First-principles data

| formula | space group | system | theory | frequency of the lowest Γ-point optical mode (negative values denote imaginary frequencies) [cm⁻¹] |
|---|---|---|---|---|
| Ti6NiAs2 | P-62m | - | SevenNet-l3i5 (machine-learned potential) | 97.03 |
| UO2Cl2 | R-3m | - | rVV10 | 125.8 |
| UBC | Cmcm | +0.8% biaxial strain in the (001) plane | DFT (r2SCAN) | 127.3 |
| GaAl4BAs6 | P3m1 | - | DFT (PBEsol) | 41.80 |
| Pd7Tl | Fm-3m | - | hybrid DFT (HSE06) | 77.65 |
| ZnHg2STe2 | P3m1 | - | DFT (PBEsol) | 17.11 |
| MgRuIrSn | F-43m | - | MACE-MPA-0 (machine-learned potential) | 144.0 |
| LaTlSeTe | R3m | - | BLYP | 32.71 |